GeSSe, neutral Se vacancy in a sheet, 36-atom cell | PBE | thickness d from the bottommost to the topmost atom 3.061 Å | average outward movement of the atoms coordinating the defect site 0.293 Å | maximum change in position of a host atom 0.294 Å
SbRhS4, Bi_S center (next to 3 Rh) in a sheet, 6.25% Bi | PBEsol | thickness d from the bottommost to the topmost atom 3.490 Å | average nearest-neighbor distance at the 3-coordinate dopant site 2.736 Å | relative variation of the area per atom -1.495 %
TiSnSe4, Bi_Se center (next to 1 Sn and 2 Ti) in a sheet, 4.17% Bi | PBEsol | thickness d from the bottommost to the topmost atom 3.682 Å | average nearest-neighbor distance at the 3-coordinate dopant site 2.888 Å | relative variation of the area per atom 2.018 %
As2Se3, neutral Se vacancy (site 1 of 2) in a sheet, 30-atom cell | PBEsol | thickness d from the bottommost to the topmost atom 3.219 Å | average outward movement of the atoms coordinating the defect site -0.272 Å | maximum change in position of a host atom 0.878 Å
YZrCl2, neutral Cl vacancy (next to 3 Y) in a sheet, 36-atom cell | PBE | thickness d from the bottommost to the topmost atom 6.126 Å | average outward movement of the atoms coordinating the defect site 0.040 Å | maximum change in position of a host atom 0.062 Å
TiSSe, Fe_Ti center in a sheet, 14.3% Fe | PBEsol | thickness d from the bottommost to the topmost atom 3.140 Å | average nearest-neighbor distance at the 6-coordinate dopant site 2.358 Å | relative variation of the area per atom -2.909 %
ordered SbSBr0.5I0.5, Se_I center in a sheet, 25% Se | PBEsol | thickness d from the bottommost to the topmost atom 6.873 Å | average nearest-neighbor distance at the 2-coordinate dopant site 2.709 Å | relative variation of the area per atom -0.473 %
tungsten disulphide, neutral V_W center in a sheet, under +1.2% of biaxial strain in its plane, 36-atom cell | PBEsol | thickness d from the bottommost to the topmost atom 3.127 Å | average outward movement of the atoms coordinating the defect site 0.068 Å | maximum change in position of a host atom 0.083 Å
NbWS3Se, neutral V_W center in a sheet, 36-atom cell | PBE | thickness d from the bottommost to the topmost atom 3.593 Å | average outward movement of the atoms coordinating the defect site 0.052 Å | maximum change in position of a host atom 0.426 Å
Sb4AsTe4Br, neutral Te vacancy (site 1 of 4) in a sheet, 20-atom cell | PBEsol | thickness d from the bottommost to the topmost atom 7.542 Å | average outward movement of the atoms coordinating the defect site -0.242 Å | maximum change in position of a host atom 0.629 Å
Ti3S5Se, neutral V_Ti center (next to 6 S) in a sheet, 27-atom cell | PBEsol | thickness d from the bottommost to the topmost atom 3.380 Å | average outward movement of the atoms coordinating the defect site 0.279 Å | maximum change in position of a host atom 1.383 Å
WMo2S6, neutral Mo-on-W antisite in a sheet, 36-atom cell | PBEsol | thickness d from the bottommost to the topmost atom 3.123 Å | average outward movement of the atoms coordinating the defect site -0.002 Å | maximum change in position of a host atom 0.005 Å
pyrochroite H2MnO2 (P-3m1), sheet, 1 layer | rev-vdW-DF2 (remark: not the ground state) | thickness d from the bottommost to the topmost atom 4.081 Å | cell length a 3.305 Å
H2CdO2 (P-3m1), sheet, 1 layer | rev-vdW-DF2 | thickness d from the bottommost to the topmost atom 4.159 Å | cell length a 3.542 Å
PtSeTe, neutral V_Te center (site 1 of 3) in a sheet, 36-atom cell | PBE | thickness d from the bottommost to the topmost atom 14.30 Å | average outward movement of the atoms coordinating the defect site 0.108 Å | maximum change in position of a host atom 0.187 Å
BiSbSeTe2, neutral V_Te center (site 3 of 4) in a sheet, 20-atom cell | r²SCAN | thickness d from the bottommost to the topmost atom 7.505 Å | average outward movement of the atoms coordinating the defect site -0.130 Å | maximum change in position of a host atom 0.411 Å
tetragonal cadmium(II) chloride (P-4m2, tetragonal), freestanding sheet, 2 layers | PBE+D3(BJ) (remark: doubtful) | thickness d from the bottommost to the topmost atom 8.375 Å | average interlayer spacing 5.382 Å
HAlO2, neutral O vacancy (4-fold site) in a sheet, 32-atom cell | PBEsol | thickness d from the bottommost to the topmost atom 5.342 Å | average outward movement of the atoms coordinating the defect site -0.033 Å | maximum change in position of a host atom 0.114 Å
Bi2InSbTe6, neutral V_Te center (next to 2 Bi and 1 In) in a sheet, 20-atom cell | r²SCAN | thickness d from the bottommost to the topmost atom 7.596 Å | average outward movement of the atoms coordinating the defect site 0.003 Å | maximum change in position of a host atom 0.525 Å
gallium(II) telluride, Si_Ga center (site 2 of 3) in a sheet, 8.33% Si | PBEsol | thickness d from the bottommost to the topmost atom 5.451 Å | average nearest-neighbor distance at the 4-coordinate dopant site 2.567 Å | relative variation of the area per atom 1.291 %
Cr3AlO4Cl4, neutral V_O center (next to 4 Cr) in a sheet, 24-atom cell | PBEsol | thickness d from the bottommost to the topmost atom 5.032 Å | average outward movement of the atoms coordinating the defect site -0.013 Å | maximum change in position of a host atom 0.080 Å
monoclinic ordered H2Mg0.5Cd0.5O2 (C2/m, monoclinic), freestanding sheet, 1 layer | r2SCAN+D3(BJ) | thickness d from the bottommost to the topmost atom 4.130 Å | cell length a 3.271 Å | cell length b 5.823 Å
gallium monosulfide, neutral V_Ga center in a sheet, 36-atom cell | PBE | thickness d from the bottommost to the topmost atom 4.705 Å | average outward movement of the atoms coordinating the defect site 0.117 Å | maximum change in position of a host atom 0.797 Å
GeAsSe, neutral Se-on-Ge antisite (site 1 of 2) in a sheet, 24-atom cell | PBE | thickness d from the bottommost to the topmost atom 3.804 Å | average outward movement of the atoms coordinating the defect site 0.008 Å | maximum change in position of a host atom 0.648 Å